DFT results

N segregant at the Ti-terminated Cu(111)/TiN(111) coincidence interface, one solute atom per 0.66 nm², matched at 4:3 surface cells, rotated by 30°, TiN strained by -2.4% and -2.4% by DFT (PBEsol) (remark: not checked against measurements; an idealized interface, with no sites tried inside the TiN) → E_seg at the most stable segregation site, relative to an interstitial site in bulk Cu (negative if bound) -3.01 eV
sigma-5 (210)[001] symmetric tilt grain boundary in fcc Cu with O impurity, most stable interstitial site, one solute atom per 0.86 nm² by DFT (r2SCAN) (remark: this method missed its lab check) → energy change on moving the solute from an interstitial site in bulk Cu to the segregation site -1.14 eV
N segregant at the Ta-terminated Cu(111)/WC-type TaN(0001) coincidence interface, one solute atom per 0.66 nm², matched at 4:3 surface cells, rotated by 30°, TaN strained by -0.6% and -0.6% by RPBE (remark: not checked against measurements; an idealized interface, with no sites tried inside the TaN) → E_seg at the most stable segregation site, relative to an interstitial site in bulk Cu (negative if bound) -2.75 eV